When ZrTiNO (R3m, rhombohedral) is calculated with r2SCAN, the unit-cell edge length a is 3.123 angstrom and the unit cell dimension c is 15.57 angstrom.